Computed values

According to HISS, the F_O defect in a-In-Ga-Zn-O with a cation ratio of In:Ga:Zn = 10:1:1 (site mean) (remark: a learned potential made the glass; not checked against measurements; a lower hop is often missed; one hop doesn't show how mobile it is; the sites that gave a value needn't be typical) has a minimum single-hop activation energy for F migration, q = +1 of 1.88 eV. According to r2SCAN, F interstitial in amorphous InGaZnO$_4$ (site mean) (remark: a learned potential made the glass; not checked against measurements; a lower hop is often missed; one hop doesn't show how mobile it is) has a minimum single-hop activation energy for F migration, q = -1 of 1.05 eV.